monoclinic MoCaBa3O7 (No. 10) by r2SCAN with independent particles and HSE06's gap, where absorption reaches 1 per μm (remark: 0.37 eV above the gap) -> photon energy at which the absorption coefficient reaches 1 μm⁻¹ 3.33 eV
trigonal ordered GaSe0.25S0.75 (No. 156) by r2SCAN+rVV10 with independent particles and HSE06's gap, where absorption reaches 1 per μm -> photon energy at which the absorption coefficient reaches 1 μm⁻¹ 2.49 eV
rhombohedral NaTaB2O6 (No. 148), gap: G0W0, wavelength: 589, thickness: 500 by r2SCAN with independent particles and G0W0's gap, where absorption reaches 1 per μm (remark: by direct transitions alone, 0.34 eV above the indirect gap) -> photon energy at which the absorption coefficient reaches 1 μm⁻¹ 7.11 eV
HfTi2Se2S4 (Cm), gap: HSE06, wavelength: 1350, thickness: 500 by r2SCAN+D4 with independent particles and HSE06's gap, where absorption reaches 1 per μm (remark: by direct transitions alone, 0.22 eV above the indirect gap) -> photon energy at which the absorption coefficient reaches 1 μm⁻¹ 0.86 eV
trigonal SnSbBr (No. 156) by r2SCAN+rVV10 with independent particles and r2SCAN+rVV10's gap, where absorption reaches 1 per μm (remark: by direct transitions alone, 0.20 eV above the indirect gap) -> photon energy at which the absorption coefficient reaches 1 μm⁻¹ 1.37 eV
monoclinic NbOCl2 (niobium oxydichloride) (No. 5), gap: HSE06, wavelength: 420, thickness: 500 by r2SCAN+rVV10 with independent particles and HSE06's gap, where absorption reaches 1 per μm (remark: by direct transitions alone, 0.20 eV above the indirect gap) -> photon energy at which the absorption coefficient reaches 1 μm⁻¹ 2.05 eV
orthorhombic NbCsS3 (No. 36) by an independent-particle absorption spectrum (r2SCAN+rVV10, shifted to HSE06's gap) -> photon energy at which the absorption coefficient reaches 1 μm⁻¹ 2.01 eV, ion-clamped dielectric constant within the independent-particle approximation (IPA) 6.53, variation of the optical absorption onset with polarisation 0.34 eV, calculated offset of the absorption edge above E_g 0.65 eV
orthorhombic Sc2ZnSe4 (No. 62), gap: G0W0, wavelength: 589, thickness: 500 by r2SCAN with independent particles and G0W0's gap, where absorption reaches 1 per μm (remark: 0.43 eV above the gap) -> photon energy at which the absorption coefficient reaches 1 μm⁻¹ 3.01 eV
cubic SnF3 (No. 225) by r2SCAN+rVV10 with independent particles and HSE06's gap, where absorption reaches 1 per μm (remark: by direct transitions alone, 0.56 eV above the indirect gap) -> photon energy at which the absorption coefficient reaches 1 μm⁻¹ 4.62 eV
rhombohedral germanium monoselenide by r2SCAN+rVV10 with independent particles and r2SCAN+rVV10's gap, where absorption reaches 1 per μm (remark: by direct transitions alone, 0.09 eV above the indirect gap) -> photon energy at which the absorption coefficient reaches 1 μm⁻¹ 0.57 eV
monoclinic ordered GeI0.5Cl1.5 (No. 11) by r2SCAN+rVV10 with independent particles and HSE06's gap, where absorption reaches 1 per μm (remark: by direct transitions alone, 0.21 eV above the indirect gap) -> photon energy at which the absorption coefficient reaches 1 μm⁻¹ 3.14 eV
tetragonal SrKAs (No. 129) by r2SCAN+rVV10 with independent particles and r2SCAN+rVV10's gap, where absorption reaches 1 per μm (remark: by direct transitions alone, 0.49 eV above the indirect gap) -> photon energy at which the absorption coefficient reaches 1 μm⁻¹ 1.82 eV
rhombohedral GaGeSe (No. 166) by r2SCAN+rVV10 with independent particles and r2SCAN+rVV10's gap, where absorption reaches 1 per μm -> photon energy at which the absorption coefficient reaches 1 μm⁻¹ 0.88 eV
tetragonal PbCaCs2H6 (No. 123) by r2SCAN with independent particles and r2SCAN's gap, where absorption reaches 1 per μm -> photon energy at which the absorption coefficient reaches 1 μm⁻¹ 0.42 eV
hexagonal Na2O2 (disodium peroxide) (No. 189) by r2SCAN+rVV10 with independent particles and HSE06's gap, where absorption reaches 1 per μm (remark: by direct transitions alone, 0.49 eV above the indirect gap) -> photon energy at which the absorption coefficient reaches 1 μm⁻¹ 4.48 eV
hexagonal Ba3Ti3O12B2 (No. 189) by r2SCAN with independent particles and HSE06's gap, where absorption reaches 1 per μm (remark: by direct transitions alone, 0.45 eV above the indirect gap) -> photon energy at which the absorption coefficient reaches 1 μm⁻¹ 4.18 eV